Calculated properties

Calculations on IrSi4O10 in #130 with vdW-DF2 (remark: doubtful) yield a conduction-band effective mass of 5.52 m0.
Calculations on GaSc2F9 in #164 with DFT-LDA (remark: doubtful) yield a conduction-band effective mass of 4.07 m0.